First-principles data

When Li2MgSnSe2Te2 (C2) is calculated with r2SCAN+rVV10 (remark: doubtful), the conduction-band effective mass is 0.26 mₑ.
We ran DFT (LDA) on ordered SnS1.25Se0.75 (Pm) (remark: doubtful) and found that its conduction-band effective mass is 0.36 mₑ.
When the Hf-Au-Al compound HfAuAl (F-43m) is calculated with DFT-r2SCAN, the conduction-band effective mass is 0.39 mₑ.
We ran DFT-r2SCAN on ordered Cs0.5Na0.5HI2 (I422) and found that its conduction-band effective mass is 0.37 mₑ.
When the titanium manganese rhodium germanide TiMnRhGe (F-43m) is calculated with HISS, the conduction-band effective mass is 4.00 mₑ.
We ran DFT-HSE06 on LaTlOSe2 (Aem2) and found that its conduction-band effective mass is 1.32 mₑ.
When LiThNS (R-3m) is calculated with optPBE-vdW, the conduction-band effective mass is 0.69 mₑ.
We ran DFT-r2SCAN on Rb2TeF4Br2 (I4/mmm) (remark: doubtful) and found that its conduction-band effective mass is 0.60 mₑ.
When the cesium lithium platinum fluoride CsLiPtF6 (P312) is calculated with DFT-PBEsol (remark: doubtful), the conduction-band effective mass is 4.45 mₑ.
When the aluminum vanadium oxide AlVO4 (C2/m) is calculated with DFT-PBEsol (remark: doubtful), the conduction-band effective mass is 3.44 mₑ.
We ran DFT-r2SCAN on Li2CdGeBr6 (R3) and found that its conduction-band effective mass is 0.94 mₑ.
When the strontium mercury oxide Sr2HgO3 (R-3m) is calculated with DFT-r2SCAN (remark: doubtful: two programs disagree under PBEsol), the conduction-band effective mass is 0.71 mₑ.
We ran HSE06+D3(BJ) on ordered In0.75Ga0.25BiS (P1) and found that its conduction-band effective mass is 0.14 mₑ.
We ran SCAN on the potassium barium rhenium oxide KBa2ReO6 (Fm-3m) and found that its conduction-band effective mass is 0.90 mₑ.
We ran BEEF-vdW on the cesium rubidium gold bromide CsRb3AuBr3 (Amm2) and found that its conduction-band effective mass is 0.65 mₑ.
We ran DFT-r2SCAN on Lu2Si2O7 (Fd-3m) and found that its conduction-band effective mass is 1.22 mₑ.